DFT results

* (100) face of β-ZrF4, reaction Zr* + 4 F* + 3 H2(g) → Zr vacancy + ZrH3F(g) + 3 HF(g) at a top Zr atom (originally bonded to 6 F), 1.54 nm^2 surface supercell: HSE06-D3(BJ)//r2SCAN+rVV10 (remark: r2SCAN+rVV10 missed its lab check on which materials etch) energy change of the overall reaction per etched atom 9.65 eV
* α-AlF3(01-12), 5c site, reaction Al* + 3 F* + en(g) → Al vacancy + AlF3(en)(g) (en = ethylenediamine) at a top Al atom (originally bonded to 5 F), 1.92 nm^2 surface supercell: r2SCAN+rVV10 (remark: not checked against measurements) energy change of the overall reaction per etched atom 3.50 eV